Calculations on Hf2ZrMoN4 (No. 25) with DFT-PBEsol (remark: doubtful: it includes the strain energy of another functional's geometry) yield an energy of formation of -1.56 eV per atom.